Relaxed structures from a DFT study of these cases:
- interstitial C in Ta5N6 (P63/mcm); C takes a site of N and pushes that atom out
- a neutral N vacancy in Ta5N6 (P63/mcm)
- C trapped at a vacancy of N in Ta5N6 (P63/mcm)
- a neutral Ta vacancy in Ta5N6 (P63/mcm); the lowest of the inequivalent Ta sites
- C trapped at a vacancy of Ta in Ta5N6 (P63/mcm); the lowest of the inequivalent Ta sites, C next to 1 N, host N/Ta displaced off the lattice sites
- C migration by the interstitial mechanism in Ta5N6 (P63/mcm); at rest C takes a site of N and pushes that atom out

They can include metastable forms, forms that only their symmetry keeps from distorting, and reference structures, such as a clean host or a free molecule. Many lattices were held, and may come from another functional. Learned potentials proposed many of the starting structures, and made any amorphous part.

A supercell (1 C, 96 N and 79 Ta atoms), relaxed in r2SCAN:
176
Lattice="10.3869 0 0 -5.1935 8.9953 0 0 0 20.8756" pbc="T T T"
Ta 0.257 2.872 -0.002
Ta -0.066 5.957 0.042
Ta -2.74 7.581 0.101
N -0.869 1.53 1.246
N 6.868 2.911 1.25
N 4.371 4.462 1.25
N 1.78 8.984 1.245
N 4.194 1.286 1.258
N 1.704 2.939 1.315
N -0.8 4.463 1.271
N 1.695 6.029 1.259
N 6.897 5.986 1.322
N -0.917 7.396 1.305
N 4.289 7.418 1.276
N -3.447 8.91 1.376
Ta 0.838 1.404 2.602
Ta 6.042 1.409 2.611
Ta 3.403 2.988 2.569
Ta 8.63 3.011 2.605
Ta 6.082 4.43 2.604
Ta 0.902 4.476 2.632
Ta -1.775 5.903 2.642
Ta 3.424 5.906 2.608
Ta 0.835 7.505 2.625
Ta 3.498 8.962 2.606
Ta 5.999 7.468 2.659
Ta -1.729 8.903 2.685
N 4.3 1.49 3.912
N 9.487 1.5 3.948
N 1.706 2.929 3.948
N 6.893 2.92 3.944
N 4.342 4.444 3.938
N -0.839 4.461 3.97
N 1.704 6.005 3.964
N 6.889 5.952 3.985
N -0.889 7.406 3.984
N 4.27 7.418 3.966
N -3.474 8.946 3.999
N 1.766 8.963 3.95
Ta 2.603 1.473 5.201
Ta 7.783 1.473 5.209
Ta -0.001 2.952 5.208
Ta 5.158 2.956 5.196
Ta -0.017 5.962 5.224
Ta 5.183 5.952 5.223
Ta -2.626 7.454 5.229
Ta 2.579 7.464 5.221
N 0.88 1.515 6.488
N 6.068 1.515 6.477
N 3.474 2.937 6.49
N 8.672 2.935 6.48
N 0.807 4.468 6.488
N 5.992 4.469 6.488
N -1.72 6.006 6.495
N 3.465 6.012 6.488
N 0.875 7.434 6.488
N 6.064 7.426 6.494
N -1.792 8.971 6.484
N 3.403 8.975 6.486
Ta 4.341 1.439 7.831
Ta 9.535 1.44 7.829
Ta 1.745 3.023 7.825
Ta 6.936 3.024 7.819
Ta -0.927 4.478 7.832
Ta 4.265 4.479 7.832
Ta 1.743 5.937 7.834
Ta 6.937 5.934 7.835
Ta -0.852 7.521 7.831
Ta 4.34 7.522 7.827
Ta -3.524 8.98 7.83
Ta 1.669 8.981 7.829
N 0.876 1.524 9.164
N 6.069 1.526 9.162
N 8.671 2.947 9.171
N 3.476 2.955 9.172
N 0.807 4.49 9.176
N 6.005 4.49 9.173
N -1.722 6.019 9.17
N 3.475 6.025 9.173
N 0.878 7.448 9.175
N 6.075 7.45 9.175
N -1.783 8.99 9.17
N 3.407 8.989 9.173
Ta 2.584 1.505 10.441
Ta 7.77 1.514 10.435
Ta 0.018 2.986 10.44
Ta 5.193 2.992 10.438
Ta -0.026 6.005 10.447
Ta 5.185 6 10.438
Ta -2.59 7.503 10.44
Ta 2.596 7.497 10.435
N 1.763 0.011 11.7
N 6.964 0.011 11.7
N 4.301 1.549 11.709
N -0.891 1.554 11.702
N 1.71 2.981 11.716
N 6.904 2.981 11.706
N -0.822 4.512 11.704
N 4.367 4.505 11.701
N -3.49 6.046 11.703
N 1.704 6.05 11.703
N -0.888 7.476 11.716
N 4.302 7.471 11.701
Ta 3.51 0.02 13.044
Ta 8.703 0.023 13.04
Ta 0.84 1.478 13.048
Ta 6.035 1.478 13.045
Ta -1.755 3.065 13.042
Ta 0.914 4.519 13.049
Ta 6.109 4.517 13.04
Ta 3.435 5.974 13.046
Ta -4.354 7.561 13.039
Ta 0.838 7.559 13.045
Ta 3.433 3.061 13.051
Ta -1.76 5.978 13.059
N 1.768 0.026 14.364
N 6.973 0.033 14.387
N -0.891 1.57 14.391
N 4.304 1.566 14.396
N 1.711 2.969 14.394
N 6.908 2.989 14.38
N -0.812 4.523 14.397
N 4.384 4.531 14.385
N -3.477 6.081 14.386
N 1.703 6.061 14.39
N -0.889 7.487 14.403
N 4.303 7.49 14.383
Ta 5.233 6.043 15.634
Ta 2.596 7.526 15.643
Ta 2.617 1.467 15.7
Ta 7.784 1.548 15.667
Ta 0.025 3.027 15.653
Ta 5.191 3.034 15.664
Ta -0.007 6.035 15.68
Ta -2.589 7.603 15.704
N 8.612 0.026 16.897
N 0.904 1.565 16.915
N 6.087 1.564 16.896
N -1.698 3.014 16.898
N 3.485 3.038 16.884
N 0.827 4.535 16.92
N 6.057 4.565 16.892
N -1.682 6.086 16.95
N 3.482 6.096 16.891
N -4.301 7.533 16.922
N 0.889 7.496 16.927
N 3.438 0.03 17.057
Ta 6.885 0.031 18.244
Ta -0.843 1.489 18.232
Ta 4.386 1.544 18.214
Ta 6.98 3.102 18.223
Ta 4.3 4.591 18.203
Ta 4.349 7.582 18.248
Ta 1.665 0.045 18.34
Ta 1.788 3.078 18.265
Ta -0.901 4.523 18.274
Ta -3.415 6.011 18.265
Ta 1.757 5.987 18.263
Ta -0.808 7.564 18.305
N 6.174 1.627 19.535
N 3.513 3.111 19.466
N 8.595 0.027 19.603
N 0.879 1.563 19.55
N -1.676 2.965 19.601
N 0.824 4.496 19.626
N 5.995 4.526 19.591
N -1.697 6.084 19.634
N 3.495 6.082 19.583
N -4.327 7.531 19.582
N 0.895 7.463 19.632
N 3.64 0.177 19.957
C 4.119 1.083 20.805
Ta 4.998 2.951 20.773
Ta 5.284 6.049 20.849
Ta 7.825 1.586 20.865
Ta 2.591 7.492 20.86

A supercell (1 C, 96 N and 79 Ta atoms), relaxed in r2SCAN:
176
Lattice="10.3869 0 0 -5.1935 8.9953 0 0 0 20.8756" pbc="T T T"
Ta 0.531 2.37 0.046
Ta 4.913 2.845 -0.001
Ta -0.102 5.821 0.002
Ta 5.286 5.97 0.005
N 1.45 0.607 0.284
N 6.998 0.014 1.262
N -0.894 1.589 1.328
N 4.313 1.554 1.348
N 6.879 2.947 1.262
N -0.815 4.51 1.316
N 4.383 4.483 1.258
N 1.676 6.05 1.262
N -3.509 6.089 1.284
N 4.293 7.442 1.266
N -0.931 7.451 1.258
C 1.741 0.095 1.524
N 1.7 2.992 1.486
Ta 8.694 0.002 2.637
Ta 6.06 1.469 2.637
Ta -1.759 3.077 2.635
Ta 6.107 4.494 2.619
Ta -1.782 5.995 2.626
Ta 3.426 5.966 2.622
Ta 0.833 7.554 2.616
Ta 3.536 0.03 2.666
Ta 3.439 3.058 2.655
Ta 0.899 4.542 2.669
Ta 5.992 7.524 2.682
Ta 0.813 1.51 2.806
N 6.96 0.005 3.973
N 4.331 1.546 3.996
N 9.444 1.536 4.012
N 6.911 2.987 3.977
N -0.86 4.526 3.987
N 4.365 4.521 3.969
N 6.91 6.014 3.985
N 1.71 6.062 3.974
N -0.879 7.47 3.983
N 4.272 7.473 3.988
N 1.752 3.051 4.055
N -3.436 8.993 4.057
Ta 2.602 1.521 5.24
Ta 7.774 1.524 5.23
Ta 0.004 3.002 5.223
Ta 5.181 3.019 5.204
Ta -0.015 5.992 5.207
Ta 5.198 6.011 5.212
Ta -2.593 7.497 5.23
Ta 2.58 7.506 5.226
N 3.413 0.005 6.498
N 8.596 0.013 6.493
N 0.885 1.554 6.508
N 6.071 1.559 6.5
N 3.495 2.97 6.511
N 8.672 2.964 6.506
N 0.804 4.51 6.508
N 6.001 4.515 6.499
N -1.706 6.041 6.5
N 3.481 6.047 6.488
N -4.305 7.459 6.5
N 0.886 7.458 6.498
Ta 1.678 0.006 7.84
Ta 6.87 0.007 7.84
Ta -0.846 1.464 7.84
Ta 4.353 1.464 7.845
Ta 1.751 3.051 7.845
Ta 6.944 3.05 7.843
Ta -0.92 4.506 7.847
Ta 4.276 4.506 7.842
Ta 1.752 5.961 7.839
Ta 6.945 5.959 7.84
Ta -0.841 7.545 7.843
Ta 4.348 7.546 7.834
N 3.417 0.005 9.178
N 8.609 0.004 9.179
N 0.882 1.535 9.172
N 6.077 1.538 9.176
N -1.712 2.968 9.183
N 3.481 2.97 9.186
N 0.822 4.503 9.184
N 6.014 4.505 9.183
N -1.715 6.035 9.177
N 3.481 6.037 9.169
N -4.308 7.465 9.182
N 0.887 7.464 9.182
Ta 2.587 1.508 10.44
Ta 7.79 1.508 10.435
Ta 0.013 2.992 10.443
Ta 5.195 2.996 10.438
Ta -0.009 6 10.437
Ta 5.186 6.006 10.438
Ta -2.591 7.5 10.438
Ta 2.604 7.491 10.437
N 1.775 0.001 11.698
N -0.886 1.533 11.697
N 4.308 1.534 11.693
N 1.716 2.967 11.711
N 6.907 2.963 11.7
N -0.822 4.498 11.695
N 4.373 4.499 11.696
N -3.485 6.034 11.694
N 1.712 6.035 11.694
N -0.883 7.463 11.7
N 4.309 7.461 11.709
N 1.781 8.994 11.695
Ta 0.843 1.455 13.04
Ta 6.037 1.454 13.034
Ta -1.755 3.039 13.035
Ta 3.444 3.043 13.035
Ta 0.919 4.498 13.035
Ta 6.113 4.494 13.036
Ta -1.752 5.95 13.033
Ta 3.441 5.951 13.04
Ta -4.349 7.536 13.04
Ta 0.843 7.536 13.037
Ta -1.675 8.99 13.033
Ta 3.515 8.993 13.039
N 4.316 1.541 14.368
N 9.493 1.545 14.374
N 1.709 2.957 14.384
N 6.907 2.953 14.377
N -0.815 4.495 14.374
N 4.387 4.488 14.38
N 1.705 6.032 14.378
N 6.9 6.033 14.378
N -0.887 7.447 14.374
N 4.31 7.447 14.39
N -3.402 8.982 14.37
N 1.78 8.985 14.379
Ta 2.613 1.486 15.636
Ta 7.792 1.497 15.644
Ta 2.593 7.482 15.645
Ta 0.003 3.005 15.664
Ta 5.204 2.981 15.668
Ta -0.011 5.987 15.663
Ta 5.205 5.978 15.658
Ta -2.582 7.494 15.659
N 0.872 1.493 16.778
N 6.08 1.517 16.904
N 3.507 2.977 16.881
N 8.645 2.971 16.884
N 0.842 4.511 16.897
N 6.038 4.495 16.904
N -1.703 5.989 16.902
N 3.485 6.032 16.901
N 0.912 7.442 16.907
N 6.075 7.43 16.882
N -1.709 8.975 16.856
N 3.401 8.965 16.89
Ta -3.49 8.963 18.149
Ta 4.35 1.436 18.24
Ta 9.506 1.435 18.16
Ta 1.783 3.047 18.162
Ta 4.299 4.513 18.238
Ta -3.416 5.935 18.246
Ta -0.805 7.494 18.22
Ta 4.354 7.529 18.244
Ta 6.935 3.036 18.252
Ta -0.911 4.461 18.259
Ta 1.769 5.939 18.26
Ta 1.68 8.981 18.254
N 0.879 1.554 19.193
N -1.739 8.944 19.443
N 3.478 2.954 19.528
N 8.593 0.006 19.606
N 6.069 1.557 19.62
N -1.668 2.901 19.575
N 0.787 4.407 19.623
N 5.986 4.487 19.613
N -1.699 6.065 19.611
N 3.507 6.053 19.615
N -4.267 7.427 19.562
N 0.898 7.414 19.614
Ta -2.638 7.908 20.848
Ta 7.81 1.629 20.852
Ta 2.558 7.494 20.872
